- CuSiO$_3$ in Pmma, #51, Au$_{Cu}$, 1 in 6: mTASK (remark: not the ground state) total magnetization of the cell 4 Bohr magnetons, maximum local spin moment 0.719 Bohr magnetons
- UCaO4 in R-3m, neutral F interstitial, 24-atom cell: DFT-PBEsol total magnetization of the cell 1 Bohr magnetons, maximum local spin moment 0.188 Bohr magnetons
- TaCo2 in Fd-3m: MGGAC (remark: doubtful) total magnetization of the cell 24.61 Bohr magnetons
- SiO$_2$ in C2/m, #12, Ag$_{Si}$ (site 2 of 3), 1 in 12: r2SCAN+D4 total magnetization of the cell 1 Bohr magnetons, maximum local spin moment 0.322 Bohr magnetons